crystal; symmetry; system; method; remark; result
Ga2AlN3; P3m1; +3% biaxial strain in the (0001) plane; DFT-PBEsol; -; "hole eff. mass (directional harmonic avg.) 0.453 m_0; energy relative to the unstrained structure 26.45 meV atom⁻¹; mean in-plane stress (negative in compression) 12.27 GPa"
AlGaP2; P3m1; -2% equibiaxial strain in (0001); DFT-PBE; -; "hole eff. mass (directional harmonic avg.) 0.320 m_0; energy relative to the unstrained structure 10.86 meV atom⁻¹; mean in-plane stress (negative in compression) -4.004 GPa"
pyrite-type RuS2; Pa-3; [111] axis strained uniaxially by -3%; DFT-PBE; doubtful; hole eff. mass (directional harmonic avg.) 1.227 m_0
W3MoO12; I4mm; 12 GPa; DFT-r2SCAN; doubtful; hole eff. mass (directional harmonic avg.) 1.588 m_0
Ge5STe4; Cm; +1.2% equibiaxial strain in (001); DFT-r2SCAN; -; "hole eff. mass (directional harmonic avg.) 0.253 m_0; energy relative to the unstrained structure 1.103 meV atom⁻¹; mean in-plane stress (negative in compression) 0.614 GPa"
HfZr2SiO8; Amm2; -; DFT-PBE; doubtful; hole eff. mass (directional harmonic avg.) 2.527 m_0
MgInAlO4; Imma; +2% uniaxial strain along [001]; DFT-PBEsol; -; "hole eff. mass (directional harmonic avg.) 1.488 m_0; energy relative to the unstrained structure 2.071 meV atom⁻¹; uniaxial stress (tension positive) 3.132 GPa"
ZrSi2O6; C2; -; DFT-PBEsol; -; hole eff. mass (directional harmonic avg.) 3.836 m_0
M'-type YTaO4; -; -; DFT-PBE; -; hole eff. mass (directional harmonic avg.) 2.078 m_0
La3Si2N3O4; Immm; -; DFT-PBE; -; hole eff. mass (directional harmonic avg.) 0.950 m_0
Y2Sc2InN5; R3m; +1.5% equibiaxial strain in (0001); DFT-PBEsol; -; "hole eff. mass (directional harmonic avg.) 0.615 m_0; energy relative to the unstrained structure 7.069 meV atom⁻¹; mean in-plane stress (negative in compression) 5.891 GPa"
Na2TaNbO6; P4/m; +3% equibiaxial strain in (001); DFT-r2SCAN; doubtful; hole eff. mass (directional harmonic avg.) 1.667 m_0
Sn2GeSiO8; Cmm2; -; DFT-PBEsol; -; hole eff. mass (directional harmonic avg.) 1.462 m_0
ScGaN2; P-4m2; -; GLLB-SC; -; hole eff. mass (directional harmonic avg.) 1.386 m_0
CdIn2Se2Te2; C2; -; mBJ; -; hole eff. mass (directional harmonic avg.) 0.335 m_0
YCrO3; R3c; -; DFT-PBE; doubtful; hole eff. mass (directional harmonic avg.) 6.129 m_0